Simulation summary

crystal & theory & remark & adsorption energy relative to the free atom (negative = bound) [eV] \\
\hline
Sb adatom on Cu(110) & PBEsol & not checked against measurements & -4.445 \\
O adatom on Al(100) & r²SCAN+rVV10 & not checked against measurements; the adatom is metastable, as it's lower once it enters or rearranges the surface; the adatom is partly embedded, or the surface buckles under it & -6.847 \\
isolated W(ads) on biaxially strained Ag(111) (ε = −3%, compressive) & r²SCAN+rVV10 & this method missed its lab check on metal adatoms & -2.236 \\
single W adatom on Mo(110) with Ga in a quarter of its top layer & PBEsol & the same calculation in r2SCAN+rVV10 missed its lab check on metal adatoms; the added element's arrangement is assumed & -6.952 \\
single rhenium adatom supported on monolayer HfS$_2$ in the 1T phase & PBEsol & the same calculation in r2SCAN+rVV10 missed its lab check on metal adatoms & -5.166 \\
Fe adatom on Au(111) & PBEsol & the same calculation in r2SCAN+rVV10 missed its lab check on metal adatoms & -3.399 \\
N adatom on Ta(100) & RPBE & not checked against measurements & -7.806 \\